Calculated properties

| Crystal | System | Functional | Remark | Initial-state contribution to the O 1s binding energy shift from the average over O atoms in the defect-free film [eV] | O 1s binding energy shift without final-state effects, relative to the same atom in the absence of the defect [eV] |
|---|---|---|---|---|---|
| non-crystalline In-Ga oxide of metal composition In:Ga = 1:1 | O atom (neighbours Ga at 1.83 Å (which has 5 O), Ga at 1.88 Å (5 O), Ga at 1.99 Å (6 O); 2.65 Å from the defect) at interstitial H (charge -1; as H on metal; nearest metals Ga at 1.5 Å, In at 2.3 Å, Ga at 3.2 Å, In at 3.3 Å and Ga at 3.3 Å) | r2SCAN | not checked against measurements; a learned potential made the glass; usually not the lowest form at this charge; without the cell's charged background, about 0.2 eV higher per unit of positive charge; with the core hole its sign may differ | 0.05 | -0.67 |